First-principles data

According to r²SCAN, Ac2CdAs2P2 (space group P21) has a cell volume per atom of 27.1 Å3/atom.

At the r²SCAN+rVV10 level, Sc9Bi5O5 (space group No. 85) shows a cell volume per atom of 19.4 Å3/atom.

At the r²SCAN level, Ti2Mo2Ru (space group I4/mmm) shows a cell volume per atom of 15.2 Å3/atom.

According to HSE, BeSnP2 (space group I-42d) has a cell volume per atom of 19.7 Å3/atom.